First-principles data

We ran DFT-r2SCAN on Ru substituting for Ni at the (101) twin boundary in MnP-type NiSi (substituting on the most open Ni site, one solute atom per 1.01 nm²) (remark: not checked against measurements) and found that its impurity segregation energy with respect to a substitutional lattice site in bulk NiSi (negative if bound) is 0.32 eV.